RPBE at r2SCAN's lattice predicts that the Si_Ga–Zn_Ga pair in ZnGaInO4 (No. 10) (C1-symmetry configuration with q = 0, row-wise Ga–Zn order) has a mean distance from Si to 4 O neighbours (for the defect's Si) of 1.668 Å.
RPBE + dilute-defect thermodynamics predicts that Mo_Al in Mo3Al8 (No. 12) (Al on Wyckoff site 4i with its nearest neighbor (Al) at 2.68 Å, monoclinic β = 101°) (remark: not checked against measurements) has an effective formation energy at low temperature (stoichiometric crystal) of 1.71 eV.
harmonic transition-state theory on rev-vdW-DF2 gives the reaction Ir(acac)(CO)2* → Ir(CH3C(O)CC(CH3)O)(CO)2* + H* on Ir(111) precovered with 7.4 Si per nm² (1.61 nm² cell, acac: acetylacetonate) (remark: this method missed its lab check on clean surfaces' barriers; may be too fast, as any rise to the separated fragments isn't counted) a log10 of the forward rate constant in s⁻¹ (200 °C) of 1.8, a log10 of the forward rate constant in s⁻¹ (300 °C) of 4.0, a log10 of the forward rate constant in s⁻¹ (400 °C) of 5.5 and a log10 of the reaction probability per collision from the gas (300 °C) of 0.0.
r2SCAN+rVV10 predicts that the reaction O-H* + Si2H6 → O-SiH3* + SiH4 on amorphous SiO2 surface with an OH density of 4.1 nm⁻² (in-plane cell area 1.45 nm²) (remark: an unconfirmed saddle; one patch of a glass that a learned potential made; the slab has a lower form) has a Bader charge of the reacting O atom at the transition state of -1.55 e and a Bader charge of the reacting H atom at the transition state of 0.53 e.
r2SCAN+rVV10 gives a freestanding (010)-oriented ZrO2 thin film 3 cation layers thick, cut from the ferroelectric orthorhombic Pca2_1 phase (without surface passivation, polar axis along [001]) (remark: not checked against measurements; it may have no barrier to the lower form; only metastable) a mean bond length in cation layer 1 (counted from the face with the higher vacuum level) of 2.020 Å, a mean bond length in cation layer 2 (counted from the face with the higher vacuum level) of 2.139 Å and a mean bond length in cation layer 3 (counted from the face with the higher vacuum level) of 2.082 Å.
optB88-vdW//rev-vdW-DF2 predicts that the reaction SiHCH3* → CH3* + SiH* on Si-terminated tetragonal MoSi2(112) (remark: the same calculation in rev-vdW-DF2 missed its lab check) has an activation barrier from the adsorbed reactant of 1.16 eV.
DFT (PBEsol) predicts that wurtzite Al0.75Sc0.25N alloyed with Mg at 2.08% of the metal sites and O at 2.08% of the non-metal sites (unstressed single-domain crystal, disorder represented by a single Al35Sc12MgN47O quasirandom cell) (remark: the same calculation in r2SCAN+rVV10 missed its lab check) has a piezoelectric constant d33 of 19.6 pm/V, a piezoelectric constant d31 of -7.3 pm/V, a piezoelectric constant d15 of -3.1 pm/V and a piezoelectric constant d33,f of a clamped film (along c) of 11.10 pm/V.
optB88-vdW//r2SCAN+rVV10 gives the reaction MoO2Cl2 → MoO2Cl* + Cl* at a full inhibitor layer of 3-hexyne (bound by hexyne → C6H9* + ½ H2; 2.7 per nm²), less one molecule per cell, on bare copper(111) (in-plane cell area 1.48 nm²) (remark: not checked against measurements; from a constrained structure, not a true saddle; the inhibitors move aside, over an unknown barrier) a transition-state energy (relative to the separated reactants) of -1.48 eV and a shift of the transition-state energy by the inhibitor (inhibited less uninhibited surface, each at its best site) of -0.68 eV.
PBEsol on HSE06 geometries gives the Va_As–Va_Ga pair in GaAs (charge +1, spin 1/2, about Cs symmetry, nucleus: As with 4 Ga at 2.45 to 2.47 Å, 4.06 Å from the atom with the most spin) (remark: sensitive to the k-mesh; rough, as it's sensitive to the k-mesh) a quadrupole coupling eQVzz/h of ⁷⁵As of 7.16 MHz.
PBE0-D3(BJ)//ωB97X-D3(BJ) predicts that gaseous SnMe3(NEt2) (name: (diethylamido)trimethyltin) (remark: not checked against measurements; the ion is at best metastable) has an adiabatic electron affinity of -0.45 eV and an anion vertical detachment energy of 0.96 eV.
DFT-LDA predicts that wurtzite AlN with Lu on 8.33% of the cation sites ((0001) film at -1% biaxial strain, one quasi-random Al44Lu4N48 cell) (remark: the same calculation in r2SCAN+rVV10 missed its lab check) has an optical permittivity perpendicular to c of 4.70 and an optical permittivity along c of 4.93.
transition-state theory on r2SCAN-D4//PBE0-D3(BJ) predicts that the gas-phase reaction SiMe4 + HF → SiMe3F + CH4 (remark: not checked against measurements; the barrier from the reactants' complex may be much higher) has a log10 of the rate per molecule in s⁻¹ under 100 Pa of the co-reactant (200 °C) of -10.9, a log10 of the rate per molecule in s⁻¹ under 100 Pa of the co-reactant (300 °C) of -8.5 and a log10 of the rate per molecule in s⁻¹ under 100 Pa of the co-reactant (400 °C) of -6.7.
PBE0-D3(BJ) predicts that the gas-phase reaction MnCp(vtms)(CO)2 → MnCp(vtms)(CO) + CO (vtms: vinyltrimethylsilane) (remark: this method missed its lab check; the functionals disagree widely) has a bond dissociation enthalpy at 298 K of 132.6 kJ/mol and a reaction entropy at 298 K and 1 bar of 173 J/(mol K).
r2SCAN+rVV10 predicts that V/N co-substituted tetragonal Hf0.5Zr0.5O2 of space group P42/nmc, with V on 6.25% of cation sites and N on 3.12% of anion sites (fully relaxed Hf15Zr15V2O62N2 supercell, one special quasi-random structure) (remark: this method missed its lab check) has an energy relative to the polar Pca21 phase of 23.7 meV per formula unit.
HSE06 hybrid DFT predicts that an O atom (bonded to 3 Al at 1.81 to 1.83 Å; 2.4 Å from the defect's centre; 3.9 Å into the amorphous Al2O3 from the interface) at an O vacancy (charge 0; 5.2 Å into the amorphous Al2O3 from the interface) in a stack of a-ZrO2-coated a-Al2O3 (remark: one small model of the interface) has an intrinsic-atomic-orbital (IAO) charge of O (ground state) of -0.89 e.
r2SCAN+rVV10 gives HfCl4 adsorbed on a full inhibitor layer of butanoic acid (bound by nPrCOOH → C4H7O* + O* + ½ H2; 4.0 per nm²), less one molecule per cell, on bare tungsten(110) (in-plane cell area 1.48 nm²) a shortest distance from the molecule's Cl to the surface's W of 2.56 Å, a shortest distance from the molecule's Hf to an inhibitor's O of 2.13 Å, a height of the precursor's Hf above the undisturbed layer's top heavy atom of -2.2 Å and a net Bader charge of the adsorbed molecule of -0.01 e.
LAK on r2SCAN geometries gives a Zn atom (bonded to 4 O at 1.87 to 2.00 Å) in amorphous Ga-Zn oxide (Ga:Zn = 1:2) (defect-free, quenched sample 2) (remark: such values missed their lab check; a learned potential made the glass) a quadrupole coupling C_Q of ⁶⁷Zn of -17.1 MHz.
HSE06 ΔSCF on r2SCAN geometries predicts that the N_O–S_O pair in monoclinic HfO2 (No. 14) (charge -1, on the O site with 3 Hf at 2.04 to 2.14 Å and the O site with 4 Hf at 2.14 to 2.25 Å, atom: N with 4 Hf at 2.11 to 2.19 Å and 4 O at 2.55 to 2.71 Å, part of the defect) (remark: such values missed their lab check) has a core-level N 1s binding-energy shift (relative to N on O's site at charge -1) of 0.10 eV.
r2SCAN-D4//ωB97X-D3(BJ) predicts that the gas-phase dissociation NMe2Pr → nPr + NMe2 (parent molecule: N,N-dimethylpropylamine) (remark: not checked against measurements) has a bond dissociation energy at 0 K of 2.87 eV.
PBEsol on r2SCAN geometries predicts that the recoil ejection of S from the surface of single-layer MoS2 nanosheet (kick 25° from the outward normal at a random open azimuth to the S atom, which has 3 S-Mo bonds to the surface and is outermost, 1.40 nm² cell at 0 K) (remark: not checked against measurements) has a frozen-atom removal energy (to take neutral S far away with every atom frozen) of 6.65 eV.
HSE06 on r2SCAN geometries gives a hydroxyl's H at interstitial H (charge -1; with two electrons trapped on metals) in amorphous In-Ga-O with In:Ga = 1:2 (remark: such values missed their lab check, which had only other elements; a learned potential made the glass; some sites may ionize in a larger cell; most sites include a lasting rearrangement of the glass; most sites are probably less stable than at charge +1) a size of the quadrupole coupling C_Q of ²H (mean over 8 sites) of 0.260 MHz, a size of the quadrupole coupling C_Q of ²H (lowest of 8 sites) of 0.220 MHz, a size of the quadrupole coupling C_Q of ²H (highest of 8 sites) of 0.295 MHz and a scatter (1σ) of the size of the quadrupole coupling C_Q of ²H (over 8 sites) of 0.024 MHz.
HSE06 hybrid DFT gives the F_i–H_i pair in GaN (charge +1, spin 1/2, about C1 symmetry, nucleus: Ga with 4 N at 1.89 to 1.94 Å, 1.89 Å from the atom with the most spin) (remark: a lower, rearranged state exists; the isotropic part lacks core polarization) an isotropic ⁶⁹Ga hyperfine coupling a of -88.6 MHz and an axial ⁶⁹Ga hyperfine coupling b (A∥ = a + 2b) of -2.12 MHz.
rev-vdW-DF2 predicts that Bi adatom on free-standing monolayer GaSe (remark: not checked against measurements) has a binding energy of the free neutral atom to the sheet (positive if bound) of 0.30 eV.
transition-state theory on rev-vdW-DF2//r2SCAN+rVV10 gives the reaction Si2H6(g) → Si2H5* + H* (dissociative adsorption) at the two atoms of one dimer (bare Si and bare Si) on clean Si(001)-(2×1) surface with one P substituted just below the reaction site (in-plane supercell area 2.36 nm²) (remark: r2SCAN+rVV10 missed its lab check on barriers) a log10 of the rate of crossing the barrier in s⁻¹ (from the gas at 1 Torr, per free site, 400 °C) of 2.1, a log10 of the rate of crossing the barrier in s⁻¹ (from the gas at 1 Torr, per free site, 600 °C) of 2.2, a log10 of the rate of crossing the barrier in s⁻¹ (from the gas at 1 Torr, per free site, 800 °C) of 2.3, a log10 of the rate of crossing the barrier in s⁻¹ (from the gas at 1 Torr, per free site, 1000 °C) of 2.3, a log10 of the rate constant of crossing the barrier in s⁻¹ (from the adsorbed state, 400 °C) of 9.3 and a log10 of the rate constant of crossing the barrier in s⁻¹ (from the adsorbed state, 600 °C) of 10.1.
r2SCAN meta-GGA predicts that the antipolar Pbca phase of Hf0.5Zr0.5O2 with 6.25% Ce substitution on the cation sublattice (+1% biaxial strain relative to the polar phase's (111) plane, lowest-energy orientation for this phase, one Hf15Zr15Ce2O64 SQS cell) (remark: not checked against measurements) has a shortest edge of the pseudocubic cell of 5.088 Å, a middle edge of the pseudocubic cell of 5.123 Å and a longest edge of the pseudocubic cell of 5.291 Å.
ωB97M-V//ωB97X-D3(BJ) predicts that gaseous ZrOI2 (name: diiodooxozirconium) has a I 5p share of the orbital emptied by vertical ionization of 93 %, a O 2p share of the orbital emptied by vertical ionization of 5 % and a root-mean-square radius of the orbital emptied by vertical ionization of 2.0 Å.
optB88-vdW//rev-vdW-DF2 predicts that CH3CHCHC adsorbed on Si-terminated ZrSi2(021) (axes c < a < b) (remark: the same calculation in rev-vdW-DF2 missed its lab check) has a formation energy (against CH4(g) and H2(g)) of 3.33 eV.
optB88-vdW//r2SCAN+rVV10 gives the reaction BuSH → SBu* + H* (by S-H scission, opening one of the surface's Si-N bonds; BuSH = butanethiol) on NH2/NH-terminated amorphous Si3N4 (4.3 NH2/nm², 4.3 NH/nm²) (in-plane cell area 1.16 nm²) (remark: not checked against measurements; its edge-sharing tetrahedra may be unusually reactive; one patch of a glass that a learned potential made; the slab has a lower form) a reaction energy (from the separated reactants to the adsorbed products) of -0.85 eV.
r2SCAN + a Boltzmann size-effect model predicts that β-AlLi (No. 227) ((001)-oriented single crystal, current direction [110], completely diffuse boundary scattering at the surfaces) (remark: not checked against measurements; its bulk resistivity comes from a calculation that missed its lab check) has a thin-film resistivity at 295 K (5 nm thick) of 80.1 μΩ cm, a thin-film resistivity at 295 K (10 nm thick) of 61.4 μΩ cm and a thin-film resistivity at 295 K (20 nm thick) of 50.4 μΩ cm.
DFT (PBEsol) gives anatase-type TiO2 containing 1 oxygen vacancy and 2 Ti-site Al for every 8 formula units (lowest arrangement found, (001) film at 0% biaxial strain, space group P-1) (remark: not checked against measurements; the anatase cell is partly reconstructed) a lowest zone-center optical phonon (23-atom cell, no LO-TO splitting) of 66 cm-1 and a highest zone-center optical phonon (23-atom cell, no LO-TO splitting) of 939 cm-1.
HSE06 hybrid DFT gives Al_Sc in cubic Sc2O3 (No. 206) (most stable geometry for each charge state) (remark: not checked against measurements) a change in formation energy at a hydrostatic volume change of -1.5% (charge 0) of -145 meV, a change in formation energy at a hydrostatic volume change of +1.5% (charge 0) of 138 meV, a change in formation energy at -2% biaxial strain in the (001) plane in the most favourable orientation (charge 0) of -218 meV, a change in formation energy at +2% biaxial strain in the (001) plane in the most favourable orientation (charge 0) of 204 meV, a change in formation energy at -1% strain under uniaxial stress along [110] in the most favourable orientation (charge 0) of -49 meV and a change in formation energy at +1% strain under uniaxial stress along [110] in the most favourable orientation (charge 0) of 32 meV.
HSE06-D3(BJ)//r2SCAN+rVV10 with a ωB97M-V cluster correction predicts that the reaction SiCl2(g) → SiCl2* (addition to dangling bonds; the Si atom bridges the two sites) at the two atoms of one dimer (bare Si and bare Si) on otherwise Cl-covered Si(001)-2×1 (2.36 nm² cell) (remark: r2SCAN+rVV10 missed its lab check on barriers; a barrierless path may exist; a lower path may exist; the saddle may be that of another motion) has an activation barrier (from the adsorbed state) of 0.19 eV, a transition-state energy (relative to the separated reactants) of -1.34 eV and a reverse barrier of 0.92 eV.